First-principles data

Formula  Space group  Case  Method  Result
CaNi2Al5  Immm  (103) surface, no spin  r²SCAN  surface energy 1.4 J/m2
tetragonal Sc₅GeTe₄  I4/m  -  r2SCAN+rVV10  magnetic moment 0.0 μB/atom